* GaAs (gallium monoarsenide), V_{As}-B_{Ga} complex, defect charge +1, Cs point symmetry: r²SCAN B–As separation averaged over 3 neighbours of the defect's boron atom (64-site supercell, single-k-point sampling) 2.057 Å, total spin moment m_spin 0 μB